{"compound": "monoclinic I4 K1 Mn1 Rb1", "space_group": "No. 11", "method": "r2SCAN+U+rVV10", "mean Bader charge (Rb) [e]": 0.84, "mean Bader charge (K) [e]": 0.84, "mean Bader charge (Mn) [e]": 1.14, "mean Bader charge (I) [e]": -0.71}
{"compound": "rhombohedral Ni2 O6 Sr1 Te1", "space_group": "No. 146", "method": "r2SCAN+U", "formation energy [eV per atom]": -1.67}